Simulation summary

compound, symmetry, system, functional, surface energy [J/m²]
BaCr(PO4)2, C2/m, "(100) surface, ending in O over O", r2SCAN meta-GGA, 0.80
monoclinic Ca₃Al₂P₄(101̄), "C2/c, no. 15", Al termination above CaP, r2SCAN meta-GGA, 0.65
tetragonal La₂RuRh₃P₄(112), "P4̄m2, no. 115", Rh termination above P, r2SCAN meta-GGA, 1.16
trigonal BaIr₂O₆(0001), "P3̄1m, no. 162", a half layer of Ba termination above 3 O, r2SCAN meta-GGA, 0.73